hybrid DFT (HSE06) predicts that Ru2CoAl3 [P-3m1] has a density of electronic states g(E) within roughly 0.2 eV on either side of the Fermi level of 0.297 states/eV per atom. r2SCAN+rVV10 predicts that Mo2PtS3Se3 [P3m1] has a density of electronic states g(E) within roughly 0.2 eV on either side of the Fermi level of 0.248 states/eV per atom. rVV10 gives AuNi4Sc [F-43m] (+3.6% [111] uniaxial strain) a density of electronic states g(E) within roughly 0.2 eV on either side of the Fermi level of 1.146 states/eV per atom, a strain-induced change in total energy of 10.44 meV/atom and a tension-positive uniaxial stress of 6.910 GPa. PBEsol+SOC predicts that Au2CuIn2Sn [P-4m2] has a density of electronic states g(E) within roughly 0.2 eV on either side of the Fermi level of 0.381 states/eV per atom. hybrid DFT (HSE06) predicts that CGe3PbSi3 [Amm2] (biaxial ε∥ = +2.25%, (010) plane) has a density of electronic states g(E) within roughly 0.2 eV on either side of the Fermi level of 0.218 states/eV per atom, a strain-induced change in total energy of 6.550 meV/atom and an average in-plane normal stress (+ tensile, − compressive) of 2.384 GPa. DFT (r2SCAN) gives CdPdPt [C2/m] a density of electronic states g(E) within roughly 0.2 eV on either side of the Fermi level of 0.481 states/eV per atom. DFT (LDA) predicts that CCoV2 [R3m] has a density of electronic states g(E) within roughly 0.2 eV on either side of the Fermi level of 0.927 states/eV per atom, an average Fermi velocity of 2.105 10⁵ m/s, a spin polarisation of the electronic states near the Fermi level of -6.65 % and a maximum site-projected spin moment of 0.397 Bohr magnetons. HISS predicts that Mo4V [R-3m] has a density of electronic states g(E) within roughly 0.2 eV on either side of the Fermi level of 0.386 states/eV per atom. DFT (LDA) gives IrSn2 [Fm-3m] a density of electronic states g(E) within roughly 0.2 eV on either side of the Fermi level of 0.436 states/eV per atom and an average Fermi velocity of 7.638 10⁵ m/s. GAM gives ordered W0.5Mo0.5 [Fd-3m] a density of electronic states g(E) within roughly 0.2 eV on either side of the Fermi level of 0.506 states/eV per atom and an energy relative to the Cmmm phase of -0.19 meV/atom. DFT (LDA) predicts that Nb6VZn [I4/mmm] has a density of electronic states g(E) within roughly 0.2 eV on either side of the Fermi level of 1.232 states/eV per atom. HSE12s predicts that yttrium hypocarbide electride [R-3m] (biaxial ε∥ = +1.6%, (0001) plane) has a density of electronic states g(E) within roughly 0.2 eV on either side of the Fermi level of 0.613 states/eV per atom, an average Fermi velocity of 2.053 10⁵ m/s, a strain-induced change in total energy of 7.247 meV/atom and an average in-plane normal stress (+ tensile, − compressive) of 3.113 GPa. hybrid DFT (HSE06) gives Hf5Pd [P4/mmm] a density of electronic states g(E) within roughly 0.2 eV on either side of the Fermi level of 0.722 states/eV per atom, a VRH shear modulus G of 60.07 GPa, a Hill-averaged Young's modulus of 153.7 GPa, an elastic tensor component C11 of 213.5 GPa, an elastic tensor component C12 of 51.22 GPa and an elastic tensor component C13 of 88.46 GPa. hybrid DFT (HSE06) predicts that rock-salt zirconium(III) nitride [Fm-3m] (-1.2% [001] uniaxial strain) has a density of electronic states g(E) within roughly 0.2 eV on either side of the Fermi level of 0.274 states/eV per atom, an average Fermi velocity of 12.08 10⁵ m/s, a strain-induced change in total energy of 3.279 meV/atom and a tension-positive uniaxial stress of -7.350 GPa. WC predicts that ordered CuSn0.5Ge0.5Te2 [I-42m] has a density of electronic states g(E) within roughly 0.2 eV on either side of the Fermi level of 0.540 states/eV per atom. mBEEF gives CuGa5Y [P4/mmm] a density of electronic states g(E) within roughly 0.2 eV on either side of the Fermi level of 0.368 states/eV per atom. OFR2 gives CuMgRhSc [F-43m] a density of electronic states g(E) within roughly 0.2 eV on either side of the Fermi level of 0.622 states/eV per atom and an average Fermi velocity of 4.940 10⁵ m/s. hybrid DFT (HSE06) predicts that AgLaSnSr [F-43m] has a density of electronic states g(E) within roughly 0.2 eV on either side of the Fermi level of 0.420 states/eV per atom, an average Fermi velocity of 4.196 10⁵ m/s, a VRH shear modulus G of 24.69 GPa, a Hill-averaged Young's modulus of 62.45 GPa, an elastic tensor component C11 of 72.55 GPa and an elastic tensor component C12 of 30.08 GPa. r2SCAN+rVV10 predicts that Sc2Zn2AsSbO2 [P4mm] has a density of electronic states g(E) within roughly 0.2 eV on either side of the Fermi level of 0.142 states/eV per atom. TPSS predicts that ZrPtCoZn [I-4m2] has a density of electronic states g(E) within roughly 0.2 eV on either side of the Fermi level of 0.331 states/eV per atom, an average Fermi velocity of 4.750 10⁵ m/s, a spin polarisation of the electronic states near the Fermi level of 81.00 % and a maximum site-projected spin moment of 1.150 Bohr magnetons. optB88-vdW gives GaIrLi2 [F-43m] a density of electronic states g(E) within roughly 0.2 eV on either side of the Fermi level of 0.298 states/eV per atom and an average Fermi velocity of 8.020 10⁵ m/s. hybrid DFT (HSE06) gives AgPbSc [F-43m] a density of electronic states g(E) within roughly 0.2 eV on either side of the Fermi level of 0.103 states/eV per atom. hybrid DFT (HSE06) predicts that CuNb2Sb3 [P-4m2] has a density of electronic states g(E) within roughly 0.2 eV on either side of the Fermi level of 0.389 states/eV per atom. r2SCAN-L predicts that 1T-VS2 [P-3m1] (+1.2% uniaxial strain along [11-20]) has a density of electronic states g(E) within roughly 0.2 eV on either side of the Fermi level of 0.401 states/eV per atom, an average Fermi velocity of 1.626 10⁵ m/s, a spin polarisation of the electronic states near the Fermi level of 53.73 % and a maximum site-projected spin moment of 1.050 Bohr magnetons. DFT (LDA) gives Ge2NbSi2Ti3 [Pmmm] a density of electronic states g(E) within roughly 0.2 eV on either side of the Fermi level of 0.623 states/eV per atom. DFT (r2SCAN) gives C5TiW4 [Amm2] a density of electronic states g(E) within roughly 0.2 eV on either side of the Fermi level of 0.522 states/eV per atom. DFT (r2SCAN) predicts that ZrGaSe [P4/nmm] has a density of electronic states g(E) within roughly 0.2 eV on either side of the Fermi level of 0.475 states/eV per atom, an isotropically averaged Drude plasma energy of 4.513 eV, an in-plane Drude plasma frequency of 5.407 eV, a Drude plasma energy ħω_p along the c axis of 1.624 eV, a direction-averaged resistivity scaling figure of merit (ρ0λ) of 15.92 10⁻¹⁶ Ω m² and a ρλ perpendicular to the c-axis of 11.84 10⁻¹⁶ Ω m². DFT-PBEsol gives Al2As2In3N3 [R3m] (1.5 GPa) a density of electronic states g(E) within roughly 0.2 eV on either side of the Fermi level of 0.184 states/eV per atom. PBEsol+D3(BJ) gives β-elemental tin [I41/amd] (biaxial ε∥ = -2%, (110) plane) a density of electronic states g(E) within roughly 0.2 eV on either side of the Fermi level of 0.436 states/eV per atom, an average Fermi velocity of 13.47 10⁵ m/s, an isotropically averaged Drude plasma energy of 9.522 eV, a direction-averaged resistivity scaling figure of merit (ρ0λ) of 7.988 10⁻¹⁶ Ω m², a strain-induced change in total energy of 7.925 meV/atom and an average in-plane normal stress (+ tensile, − compressive) of -2.388 GPa. rVV10+SOC gives Ga2PdS4 [C2/m] a density of electronic states g(E) within roughly 0.2 eV on either side of the Fermi level of 0.460 states/eV per atom. DFT-PBEsol gives Cu2LaPt [R3m] a density of electronic states g(E) within roughly 0.2 eV on either side of the Fermi level of 0.462 states/eV per atom, an average Fermi velocity of 4.331 10⁵ m/s, a VRH shear modulus G of 34.28 GPa, a Hill-averaged Young's modulus of 92.01 GPa, an elastic tensor component C11 of 161.1 GPa and an elastic tensor component C12 of 72.92 GPa. DFT-PBEsol predicts that Au3Ir [I4/mmm] has a density of electronic states g(E) within roughly 0.2 eV on either side of the Fermi level of 1.086 states/eV per atom, an average Fermi velocity of 2.734 10⁵ m/s, a VRH shear modulus G of 41.18 GPa, a Hill-averaged Young's modulus of 116.1 GPa, an elastic tensor component C11 of 248.1 GPa and an elastic tensor component C12 of 189.5 GPa.